Calculated properties

RPBE//rev-vdW-DF2 gives CNH2* → CNH* + H* on Al/Ni-terminated NiAl(110) (remark: not checked against measurements) a reaction energy relative to isolated adsorbed species, without coadsorbate interactions of 0.19 eV.